1. hcp Er: revTPSS (remark: 4f moments left out) Er spin magnetic moment ms 0.00 μ_B; vs observed: ordered moment 9 μB (hcp, for Er, neutron diffraction)